Simulation summary

crystal & symmetry & case & theory & result \\
\hline
KNa$_{2}$P (110) surface & Fm$\bar{3}$m & 5.1 Å thick layer & SCAN+rVV10 & electron affinity 2.0 eV \\
Ca$_{3}$Ag$_{4}$Al$_{7}$ & P$\bar{1}$ & neutral Ag$_{\mathrm{Al}}$ (6-fold site), 28-site supercell, all Δμ = 0 relative to the elemental phases & DFT (r2SCAN) & formation energy 0.0 eV \\
SnAs & R3m & sheet, 1 layer & DFT (LDA) & cleavage energy 0.3 J/m2 \\
Y$_{5}$InAl$_{2}$ & Fmmm & neutral V$_{\mathrm{In}}$, 32-atom host supercell & DFT (r2SCAN) & mean outward shift of the defect site's first shell of neighbours 0.039 Å; largest shift of a host atom 0.228 Å \\